Computed values

Within PET-OMAD-S (machine-learned potential), InCuAu2Sb (space group #156) is found to have an energy of formation of 0.0 eV/atom.
Within PBE+rVV10L, TiWCSi (space group #160) (remark: doubtful: it includes the strain energy of another functional's geometry) is found to have an energy of formation of -0.4 eV/atom.
Within PET-OMAD-S+D3(BJ) (machine-learned potential), Zn3Bi2S2Cl8 (space group C2/m) is found to have an energy of formation of -1.0 eV/atom.
Within MACE-MPA-0 (machine-learned potential), ordered Cd0.2Zn0.8S (space group #119) is found to have an energy of formation of -0.8 eV/atom.